Computed values

Formula & Space group & Functional & Result \\
\hline
germanium diphosphide & #205 & r²SCAN & imaginary part of the interband dielectric function at 0.5 eV 23; imaginary part of the interband dielectric function at 0.75 eV 23; imaginary part of the interband dielectric function at 1 eV 19; imaginary part of the interband dielectric function at 1.25 eV 16; imaginary part of the interband dielectric function at 1.5 eV 15; imaginary part of the interband dielectric function at 2 eV 23 \\
Nd2AuP2O & C2/m & r²SCAN & imaginary part of the interband dielectric function at 3 eV 12; imaginary part of the interband dielectric function at 5 eV 9.4 \\
ZnPtHf2 & #123 & r²SCAN & imaginary part of the interband dielectric function at 0.5 eV 46; imaginary part of the interband dielectric function at 0.75 eV 30; imaginary part of the interband dielectric function at 1 eV 30; imaginary part of the interband dielectric function at 1.25 eV 29; imaginary part of the interband dielectric function at 1.5 eV 25; imaginary part of the interband dielectric function at 2 eV 21 \\
GaCuZrSc & #216 & r²SCAN & imaginary part of the interband dielectric function at 0.5 eV 50; imaginary part of the interband dielectric function at 0.75 eV 52; imaginary part of the interband dielectric function at 1 eV 33; imaginary part of the interband dielectric function at 1.25 eV 28; imaginary part of the interband dielectric function at 1.5 eV 23; imaginary part of the interband dielectric function at 2 eV 16 \\
MoRh2O6 & #136 & r²SCAN & imaginary part of the interband dielectric function at 0.5 eV 1.8; imaginary part of the interband dielectric function at 0.75 eV 2.3; imaginary part of the interband dielectric function at 1 eV 3.7; imaginary part of the interband dielectric function at 1.25 eV 7.5; imaginary part of the interband dielectric function at 1.5 eV 16; imaginary part of the interband dielectric function at 2 eV 16 \\
Rh9MoSc2 & #123 & r²SCAN & imaginary part of the interband dielectric function at 3 eV 26; imaginary part of the interband dielectric function at 5 eV 8.2 \\
ZnIr2Mg3Y3 & #189 & r²SCAN & imaginary part of the interband dielectric function at 3 eV 12; imaginary part of the interband dielectric function at 5 eV 4.8 \\
Ga2Ag3La3 & #63 & r²SCAN & imaginary part of the interband dielectric function at 3 eV 7.1; imaginary part of the interband dielectric function at 5 eV 7.0 \\
Hf2Pt9Bi & P4/mmm & r²SCAN & imaginary part of the interband dielectric function at 3 eV 27; imaginary part of the interband dielectric function at 5 eV 9.7 \\
HfScGe2 & #38 & r²SCAN & imaginary part of the interband dielectric function at 3 eV 15; imaginary part of the interband dielectric function at 5 eV 13 \\
RuV3Zr2 & #194 & r²SCAN & imaginary part of the interband dielectric function at 3 eV 21; imaginary part of the interband dielectric function at 5 eV 11 \\
Hf2PtAu6 & C2/m & r²SCAN & imaginary part of the interband dielectric function at 0.5 eV 51; imaginary part of the interband dielectric function at 0.75 eV 31; imaginary part of the interband dielectric function at 1 eV 29; imaginary part of the interband dielectric function at 1.25 eV 27; imaginary part of the interband dielectric function at 1.5 eV 22; imaginary part of the interband dielectric function at 2 eV 21 \\
Al5Ni2La4 & #10 & r²SCAN & imaginary part of the interband dielectric function at 0.5 eV 94; imaginary part of the interband dielectric function at 0.75 eV 59; imaginary part of the interband dielectric function at 1 eV 40; imaginary part of the interband dielectric function at 1.25 eV 29; imaginary part of the interband dielectric function at 1.5 eV 24; imaginary part of the interband dielectric function at 2 eV 18 \\
Al6AuTb2Si4 & #166 & r²SCAN & imaginary part of the interband dielectric function at 3 eV 16; imaginary part of the interband dielectric function at 5 eV 11 \\
SnRh & #194 & r²SCAN & imaginary part of the interband dielectric function at 0.5 eV 6.5; imaginary part of the interband dielectric function at 0.75 eV 7.0; imaginary part of the interband dielectric function at 1 eV 17; imaginary part of the interband dielectric function at 1.25 eV 34; imaginary part of the interband dielectric function at 1.5 eV 25; imaginary part of the interband dielectric function at 2 eV 12 \\
SnPt4Sr2Sb3 & #115 & r²SCAN & imaginary part of the interband dielectric function at 3 eV 7.0; imaginary part of the interband dielectric function at 5 eV 7.3 \\
ZnPd6La2 & #164 & r²SCAN & imaginary part of the interband dielectric function at 0.5 eV 15; imaginary part of the interband dielectric function at 0.75 eV 13; imaginary part of the interband dielectric function at 1 eV 21; imaginary part of the interband dielectric function at 1.25 eV 20; imaginary part of the interband dielectric function at 1.5 eV 20; imaginary part of the interband dielectric function at 2 eV 20 \\
MgSc6Sb2 & #189 & r²SCAN & imaginary part of the interband dielectric function at 0.5 eV 61; imaginary part of the interband dielectric function at 0.75 eV 27; imaginary part of the interband dielectric function at 1 eV 19; imaginary part of the interband dielectric function at 1.25 eV 18; imaginary part of the interband dielectric function at 1.5 eV 21; imaginary part of the interband dielectric function at 2 eV 12 \\
D023 ZrAl3 & I4/mmm & r²SCAN & imaginary part of the interband dielectric function at 0.5 eV 16; imaginary part of the interband dielectric function at 0.75 eV 19; imaginary part of the interband dielectric function at 1 eV 26; imaginary part of the interband dielectric function at 1.25 eV 26; imaginary part of the interband dielectric function at 1.5 eV 25; imaginary part of the interband dielectric function at 2 eV 32 \\
Zn5NiLa6 & #71 & r²SCAN & imaginary part of the interband dielectric function at 3 eV 9.2; imaginary part of the interband dielectric function at 5 eV 6.9 \\
Cu5HfSc4 & #123 & r²SCAN & imaginary part of the interband dielectric function at 0.5 eV 87; imaginary part of the interband dielectric function at 0.75 eV 43; imaginary part of the interband dielectric function at 1 eV 17; imaginary part of the interband dielectric function at 1.25 eV 10; imaginary part of the interband dielectric function at 1.5 eV 8.5; imaginary part of the interband dielectric function at 2 eV 8.2 \\
AlZn4Ni5 & #123 & r²SCAN & imaginary part of the interband dielectric function at 3 eV 6.7; imaginary part of the interband dielectric function at 5 eV 7.9 \\
Fe2Mn3 & #166 & r²SCAN & imaginary part of the interband dielectric function at 3 eV 13; imaginary part of the interband dielectric function at 5 eV 6.6 \\
ordered ScHf0.5Zr0.5 & #25 & r²SCAN & imaginary part of the interband dielectric function at 0.5 eV 78; imaginary part of the interband dielectric function at 0.75 eV 61; imaginary part of the interband dielectric function at 1 eV 43; imaginary part of the interband dielectric function at 1.25 eV 33; imaginary part of the interband dielectric function at 1.5 eV 24; imaginary part of the interband dielectric function at 2 eV 15 \\